the tetragonal (P42/nmc) phase of Hf0.5Zr0.5O2 with cation-site Sc on 6.25% of cation sites and anion-site F on 3.12% of anion sites (zero external stress, random alloy modelled by one Hf15Zr15Sc2O62F2 SQS) was studied in PBEsol (remark: the same calculation in r2SCAN+rVV10 missed its lab check; the cell is held, and may deform if free), where its mean static k value at fixed strain equals 61.0, its ε_min^S (static, smallest principal value) equals 19.9, its intermediate principal low-frequency dielectric constant at constant strain, ionic plus electronic equals 77.0 and its ε_max^S (static, largest principal value) equals 86.1.